According to PBEsol ΔSCF on r2SCAN+rVV10 geometries, a surface Al atom (bonded to 3 O, and to S of the adsorbate; 1.7 Å below the adsorbate-free surface's top heavy atom) beside reacted atomic S (turned into HOS (with OH from the slab, on Al)) on a-Al2O3 with OH coverage of 7.2 nm⁻² (0.90 nm⁻² coverage) (remark: its lab check passed, but had no case like this; one small patch, and a learned potential made the glass; the surface is metastable, as it has a lower form; other products may be lower) has an aluminum 2p3/2 core-electron binding energy shift (ΔCEBE) from the same level in the substrate of 0.47 eV.